| Formula | Symmetry | System | Theory | Remark | Result |
|---|---|---|---|---|---|
| bare TiN(100) | - | surface Ti atom (bonded to 5 N, and to O of the adsorbate; 0.5 Å above the adsorbate-free surface's top heavy atom) beside reacted N2O (split into N2 (on Ti) and O (on Ti)), coverage 0.86 per nm² | PBEsol ΔSCF on r2SCAN+rVV10 geometries | its lab check passed, but had no case like this; other products may be lower | Ti 2p3/2 BE shift from the substrate signal 0.23 eV |
| a-In–Ga–Zn–O with cation ratio In:Ga:Zn = 2:1:2 | - | O atom (neighbours Zn at 1.98 Å (which has 4 O), Zn at 2.07 Å (4 O), In at 2.16 Å (6 O), In at 2.18 Å (6 O); 2.74 Å from the defect) at an O vacancy holding one H (charge +1; as H on metal; the missing O was bonded to 2 Ga and 1 Zn; nearest metals Ga at 1.8 Å, Zn at 2.1 Å, Ga at 2.3 Å, Zn at 2.9 Å and In at 3.2 Å) | HSE06 ΔSCF on r2SCAN geometries | not checked against measurements; a learned potential made the glass; without the cell's charged background, about 0.2 eV higher per unit of positive charge | O 1s XPS binding energy shift vs. the mean over O atoms in the defect-free film -0.27 eV |
| Al(CH3O)I(a) → Al(CH3O)(a) + I(a) on the Al-terminated (110) face of Al3Ta | - | - | harmonic transition-state theory on optB88-vdW//rev-vdW-DF2 | the same calculation in rev-vdW-DF2 missed its lab check on barriers; the surface itself rearranges | log10 k_fwd (s⁻¹) at 200 °C 4.3; log10 k_fwd (s⁻¹) at 300 °C 5.7; log10 k_fwd (s⁻¹) at 400 °C 6.7 |
| InF2(C2H4) + F channel of gas-phase InF3(C2H4) dissociation | - | - | ωB97M-V//ωB97X-D3(BJ) | not checked against measurements | BDE at 0 K 4.68 eV |
| acidic hydrolysis of Si(NHSiH3)(OSiH3)(OH)-OSiH3 (a SiON cluster model) at the Si-O bond by H3O⁺ in aqueous solution | - | 3 further explicit waters, etchant at 1 mol/L, associative path | PBE0-D3(BJ)/SMD//B3LYP-D4 | this method missed its lab check | largest free energy barrier at 25 °C measured from the reactants or any preceding minimum 62.3 kJ/mol; log10(k_Eyring/s⁻¹) per bond at 25 °C with 1 mol/L etchant 1.9 |
| aqueous cleavage of the Si-F bond of Si(OSiH3)3-F (a cluster model of fluorinated SiO2) by OH⁻ | - | 3 further explicit waters, etchant at 1 mol/L, associative path | ωB97M-V/SMD//B3LYP-D4 | this method missed its lab check; rough, as its top isn't a saddle | largest free energy barrier at 25 °C measured from the reactants or any preceding minimum 42.8 kJ/mol; log10(k_Eyring/s⁻¹) per bond at 25 °C with 1 mol/L etchant 5.3; log k_2 (Eyring, per bond, k_2 in M⁻¹ s⁻¹, 25 °C, infinite dilution) 5.3 |
| a-InGaZnO4 | - | Ga atom (bonded to 5 O; to 6 O without the defect; 2.19 Å from the defect) at an O vacancy (charge +2; the missing O was bonded to 1 In, 2 Ga and 1 Zn; nearest metals Ga at 2.2 Å, Ga at 2.2 Å, In at 2.3 Å, Zn at 2.7 Å and In at 3.3 Å) | r²SCAN | not checked against measurements; a learned potential made the glass; without the cell's charged background, about 0.2 eV higher per unit of positive charge; with the core hole its sign may differ | initial-state Ga 1s binding energy relative to the average for gallium in the defect-free film 0.10 eV; initial-state Ga 1s core-level shift (CLS) from the same atom's binding energy in the pristine structure 0.54 eV |
| the reaction AlHF2* → AlHF* + F* on Al/Rh-terminated RhAl(110) | - | - | harmonic transition-state theory on r2SCAN+rVV10//rev-vdW-DF2 | the same calculation in rev-vdW-DF2 missed its lab check on barriers | log10 k_fwd (s⁻¹) at 200 °C 1.9; log10 k_fwd (s⁻¹) at 300 °C 3.9; log10 k_fwd (s⁻¹) at 400 °C 5.3; log10 of the probability of reaction per surface impingement from the gas at 300 °C 0.0 |
| 1T-hafnium disulphide | - | interstitial W | r2SCAN+rVV10 with HSE06 band edges | a lower state may be missing; not converged with the cell's size; spin-orbit coupling matters here, and is left out; less sure for a partly filled d or f shell; a charge may not be stable | (3+/4+) thermodynamic transition level above the valence band edge 0.19 eV; (3+/4+) thermodynamic transition level below the conduction band edge 1.67 eV |
| beta-Ga2O3 | C2/m | N on O's site, threefold (two tetrahedral Ga neighbors) O site, charge -1, no free-carrier scattering, 1e20 defects/cm³ | HSE06 (partly with r2SCAN force constants) + T-matrix and Boltzmann transport | the same calculation in r2SCAN missed its lab check on dopants that give free carriers | mean rate of pure mass-difference scattering of phonons by defects at 1.5 THz 0.00029 ns⁻¹; mean rate of pure mass-difference scattering of phonons by defects at 2 THz 0.0010 ns⁻¹; mean rate of pure mass-difference scattering of phonons by defects at 3 THz 0.0042 ns⁻¹; mean rate of pure mass-difference scattering of phonons by defects at 4 THz 0.015 ns⁻¹; mean rate of pure mass-difference scattering of phonons by defects at 6 THz 0.34 ns⁻¹ |
| amorphous In-Zn-O with In:Zn = 5:1 | - | In atom (bonded to 6 O; to 5 O without the defect; 3.80 Å from the defect) at an O vacancy holding two H (charge 0; as two H on metals; the missing O was bonded to 3 In; nearest metals In at 2.0 Å, In at 2.1 Å, In at 2.3 Å, In at 2.8 Å and In at 3.3 Å) | HSE06 on r2SCAN geometries | such values missed their lab check, which had only other elements; a learned potential made the glass | C_Q (e²qQ/h) of ¹¹⁵In 267 MHz |
| first transition state in the aqueous cleavage of the Si-N bond of Si(OH)3-N(SiH3)2 (a cluster model of silicon nitride) by F⁻ | - | 3 further explicit waters, etchant at 1 mol/L, associative path; at this point: Si-F forms | ωB97M-V/SMD//B3LYP-D4 | - | Wiberg bond index of the Si–N bond to the leaving group 0.70; intrinsic atomic orbital (IAO) charge on the Si center 1.85 e; leaving N atom charge (IAO) -1.34 e; forming-bond Si–F Wiberg index 0.23 |
| gaseous AsO2H | - | name: hydridodioxoarsenic | ωB97X-D3(BJ) | - | zero-point energy E_ZP 0.375 eV |
| OH-terminated amorphous Al2O3 (7.2 OH nm⁻²) | - | MoOCl4 adsorbed on a full inhibitor layer of acetic acid (bound by AcOH + OH* → C2H3O2* + H2O; 5.4 per nm²), less one molecule per cell,, 1.11 nm² cell, gas at 10 Pa | transition-state theory on optB88-vdW//r2SCAN+rVV10 | not checked against measurements; one patch of a glass that a learned potential made; the reference layer relaxed to a lower form; the slab has a lower form; with estimated vibrations | log10 of the equilibrium fractional coverage by the intact molecule at 400 °C, ignoring reactions -5.2 |
| p(2×2) asymmetric-dimer structure of clean Si(100) | - | reaction SiH4 → SiH3* + H*, 1.18 nm² cell, gas at 10 Pa | transition-state theory on rev-vdW-DF2//r2SCAN+rVV10 | this method missed its lab check on sticking probabilities; a lower path may exist | Arrhenius activation energy E_a with the adsorbed state as initial state, T = 250 °C 0.30 eV; log10 k_fwd (k_fwd in s⁻¹, adsorbed reactant) at 250 °C 9.2; log10 of the backward rate constant (s⁻¹) at 250 °C -5.9; log10 of the reaction probability at 250 °C -2.7 |
| β-Si3N4(0001) with 6.0 NH2 and 6.0 NH per nm² | - | reaction N-H* + MoCl5 → N-MoCl4* + HCl (first ligand exchange), 1.50 nm² cell | rev-vdW-DF2//r2SCAN+rVV10 | not checked against measurements; other bonds change too | E_rxn (separated products vs. separated reactants) -1.60 eV |
| lithium–magnesium neutral-atom pair in isolation | - | lowest electronic state found, relative to the separate atoms | scalar-relativistic Hartree-Fock | not checked against measurements | interaction energy at a separation of 0.6 Å 87.08 eV; interaction energy at a separation of 0.7 Å 53.59 eV; interaction energy at a separation of 0.8 Å 34.31 eV; interaction energy at a separation of 0.9 Å 23.05 eV; interaction energy at a separation of 1 Å 16.30 eV; interaction energy at a separation of 1.1 Å 12.10 eV |
| gas-phase ion-pair formation e⁻ + SiCl2(SMe2) → SiCl2⁻ + Me2S⁺ + e⁻ | - | - | CCSD(T)//ωB97X-D3(BJ) | not checked against measurements | thermochemical threshold E_th(0 K) 8.18 eV |
| aqueous cleavage of the B-O bond of B(OH)2-OSi(OH)3 (a cluster model of borosilicate glass) by HF with HCl | - | 3 further explicit waters, etchant at 1 mol/L, its parts already together, associative path | ωB97M-V/SMD//B3LYP-D4 | this method missed its lab check | relative electronic energy of the pre-reactive complex (separated reactants set to zero) -53.7 kJ/mol; E_elec rel. to isolated reactants (TS1, B-F formation/H transfer) -28.1 kJ/mol; electronic energy of intermediate 1 (adduct) referenced to the infinitely separated reactants -51.1 kJ/mol; TS2 electronic energy (H transfer, vs. free reactants) -49.4 kJ/mol; electronic energy of the adduct intermediate IM2 with respect to the separated reactants -58.2 kJ/mol; ΔE_el of the B–O bond-breaking transition state TS3 vs. separated reactants -51.8 kJ/mol |
| V_Al–O_N defect pair at the 180° domain wall on the (11-20) plane of wurtzite AlN | - | the armchair inversion boundary, charge -2, defect at (0.333, 0.667, 0) and (0.333, 0.667, -0.5) of the non-polar parent's cell, one defect per 107 Å² of wall, wall moving held flat | r2SCAN+rVV10 | not checked against measurements; the defect partly reverses its neighbours; uncorrected for its images' field, which can attract the wall | E_a for the wall step through the defect, easier direction 0.896 eV; E_b (wall step through the defect, harder direction) 1.257 eV; overall DW propagation barrier across the defect site (easier direction) 2.311 eV; ΔE_barrier for the DW to pass the defect, overall, harder direction 3.181 eV |
| cubic boron nitride (BN) | F-43m | O–C defect pair (O_N–C_N), in its lowest form at each charge | r²SCAN | not checked against measurements | lowest eigenvalue of the elastic dipole tensor in charge state +1, with the Fermi level at the VBM (positive for lattice expansion) 1.9 eV; second-largest principal value of the elastic dipole tensor P_ij at q = +1 with the Fermi level at the valence band edge (positive sign for expansion) 7.3 eV; highest elastic dipole principal value for the defect with charge +1, Fermi level at the top of the valence band (expansion positive) 8.9 eV |
| AlClF2(a) → AlF2(a) + Cl(a) on the Al-terminated (100) face of RuAl | - | - | RPBE//rev-vdW-DF2 | - | activation energy (E_a) relative to the adsorbed reactant state 0.94 eV; transition-state energy relative to the gas-phase reactant -1.16 eV |
| bare Cu(111) surface | - | tetrakis(dimethylamido)hafnium adsorbed on a full inhibitor layer of pyrrole (bound by pyrrole → C4H4N* + ½ H2; 4.0 per nm²), 1.48 nm² cell | transition-state theory on r2SCAN+rVV10 | not checked against measurements; with estimated vibrations | Arrhenius desorption activation energy of the intact molecule at 250 °C 0.71 eV; base-10 logarithm of the Arrhenius A factor for non-dissociative desorption in s⁻¹ at 250 °C 19.1; log10 k_des (k_des in s⁻¹) for desorption of the intact molecule at 150 °C 10.6; log10 k_des (k_des in s⁻¹) for desorption of the intact molecule at 250 °C 12.2 |
| bare NiAl(110) | - | surface Al atom (bonded to 6 Ni and 3 Al, and to S of the adsorbate; 0.1 Å above the adsorbate-free surface's top heavy atom) beside intact adsorbed COS, coverage 1.08 per nm² | PBEsol ΔSCF on r2SCAN+rVV10 geometries | its lab check passed, but had no case like this; at best metastable, as a reacted form is lower | Al 2p3/2 BE shift from the substrate signal 0.25 eV |